Compound; Symmetry; Case; Functional; Share of the lattice thermal conductivity that is tunnelling between modes at 600 K by the Boltzmann equation in r2SCAN, with one element's mass changed [%]; Share of the heat-carrying phonons' scattering that is by four-phonon collisions at 600 K by the Boltzmann equation in r2SCAN, with one element's mass changed [%]; Free path beyond which half of the heat is carried at 600 K by the Boltzmann equation in r2SCAN, with one element's mass changed [nm]; Lattice thermal conductivity along a at 600 K by the Boltzmann equation in r2SCAN, with one element's mass changed [W/(m K)]; Lattice thermal conductivity along b at 600 K by the Boltzmann equation in r2SCAN, with one element's mass changed [W/(m K)]; Lattice thermal conductivity along c at 600 K by the Boltzmann equation in r2SCAN, with one element's mass changed [W/(m K)]
Tm2CaO4; #227; temperature: 600, mass of: Ca, mass: 167.0; Boltzmann equation in r²SCAN, with Ca's mass set to 167; 7.21; 6.6; 69.5; 6.84; 6.84; 6.84